crystal; case; method; remark; ΔV_dopant (electron energy, SiO₂ − Si) [eV]
interstitial K at the SiO₂/Si(001) interface, rough model; 1.69×10¹⁴ cm⁻²; HSE06; "a nearly equal site gives another shift; includes band bending; a lone dopant may differ; an idealized interface; this method failed its lab check"; -3.02